First-principles data

Q: What does PBE+D3(BJ) give for the (111) surface of cubic Ag2O [Pn-3m] (10.9 Å film)?
A: The electron affinity is 4.7 eV.

Q: What does DFT (r2SCAN) give for cubic Mg$_{2}$Sn(110) (9.5 Å thick film)?
A: The electron affinity is 3.3 eV.

Experiment gives CuInS2 (chalcopyrite, I-42d) an electron affinity of 4.04 eV.
Task: estimate the DFT (PBEsol) result for chalcopyrite CuInS$_{2}$(110) (7.9 Å thick film).
Answer: electron affinity 4.4 eV

Task: estimate the DFT (PBEsol) result for the (100) surface of GaAlP2 [P-4m2] (17.5 Å film).
Answer: electron affinity 4.4 eV

Task: estimate the DFT (PBE) result for zinc blende InBi(110) (4.8 Å thick film).
Answer: electron affinity 3.7 eV

Q: What does TPSS give for an isolated sheet of BiSbSe$_{2}$Te [#160] (3-layer-thick film)?
A: The electron affinity is 4.8 eV.

Task: estimate the DFT (r2SCAN) result for ordered Ge$_{0.25}$Si$_{0.75}$(100) [#5] (H-terminated 6.7 Å slab).
Answer: electron affinity 3.6 eV

Task: estimate the DFT (PBEsol) result for an isolated sheet of ordered CrBr$_{0.5}$Cl$_{2.5}$ (remark: doubtful).
Answer: electron affinity 4.6 eV

Task: estimate the r2SCAN+D3(BJ) result for a thin (100)-oriented layer of MgZn$_{2}$Te$_{3}$ (slab thickness ca. 11 Å, Miller indices {110} in the underlying cubic lattice, Se substitution at the outermost Te positions).
Answer: electron affinity 3.6 eV

Measurements on GaP (F-43m) find an electron affinity of 4 eV (300 K).
Task: estimate the DFT (PBE) result for the (10-10) surface of wurtzite GaP [P63mc] (6.7 Å film).
Answer: electron affinity 3.8 eV

When MoS2 (P63/mmc) is measured, the electron affinity is 4 eV.
Task: estimate the DFT-LDA result for an isolated sheet of 3R-MoS$_{2}$ (5-layer-thick film) (remark: doubtful).
Answer: electron affinity 4.4 eV

Task: estimate the HSE06@PBE result for zinc blende Si$_{0.5}$Ge$_{0.5}$(110) [#216] (H-terminated 3.9 Å slab).
Answer: electron affinity 2.5 eV